Crystal	Symmetry	Theory	Net moment [μB per atom]
Cr3Fe3SiAs2	P-62m	r²SCAN	0.0
Gd3Mg3HgGa2	P-62m	r²SCAN	0.0
BaLa3Ir	C2/m	r²SCAN	0.0
La2CoGe3	Fmmm	r²SCAN	0.0
NpO(SO4)	C2/c	r²SCAN	0.4
C12H18MnO14S2	P-1	r2SCAN+U+rVV10	0.1
CaCo2AsP	I4mm	r²SCAN	0.3
ScNb3Ru4	Pmmm	r²SCAN	0.1
Ti5VIr4	Pmma	r²SCAN	0.0
Ni4Pd3Pt2	C2/m	r²SCAN	0.6
K2UPuO6	Fm-3m	r2SCAN+U	0.4
Ba5Sb	C2/m	r²SCAN	0.1
Fe2Ni5Cu	I4/mmm	r²SCAN	1.2
YMn4Ga8	I4/mmm	r²SCAN	0.0
FeRh2B	Pnma	r²SCAN	1.1
RuRh2Pt9	P4/mmm	r²SCAN	0.0